Calculated properties

NaHg2O2I (space group P6222) was studied in DFT-r2SCAN, where its band edge's slope at 300 K (valence edge at a fixed lattice) equals 0.27 meV/K, its band edge's zero point shift (valence edge at a fixed lattice) equals 78 meV and its band edge's shift at 300 K (valence edge at a fixed lattice) equals 141 meV.
BaTe3 (space group P-421m) was studied in DFT-r2SCAN, where its band edge's slope at 300 K (valence edge at a fixed lattice) equals 0.31 meV/K, its band edge's zero point shift (valence edge at a fixed lattice) equals 34 meV and its band edge's shift at 300 K (valence edge at a fixed lattice) equals 111 meV.